Calculated properties

Compound & Symmetry & System & Theory & Remark & Result \\
\hline
hexagonal Ti & P63/mmc, #194 & (0001) intrinsic stacking fault of type I2 with an He interstitial & RPBE on r²SCAN geometries & not checked against measurements & segregation energy at the lowest-energy site in the fault (negative = bound) -0.429 eV \\
Si-terminated hexagonal MoSi2(10-11) with one Mo atom 1.7 Å below the surface replaced by Br & - & Br moves off-site on relaxation & rev-vdW-DF2 & this method missed its lab check on pure metals; a host atom moved far off its site; metastable, as a structure with a displaced host atom lies lower; reference state: a host atom moved far off its site & energy change on moving the impurity to this site from an equivalent site 4.6 Å below the surface -4.38 eV \\